First-principles data

| compound | space group | functional | elastic constant C44 [GPa] | VRH Poisson's ratio | aggregate compressional wave velocity V_P [km/s] | S-wave velocity of the polycrystalline material [km/s] | θ_D from the mean sound velocity [K] |
|---|---|---|---|---|---|---|---|
| Cu2SiP2 | I-42d | PET-OMAD-S (machine-learned potential) | 28.13 | 0.357 | 5.852 | 2.756 | 371.4 |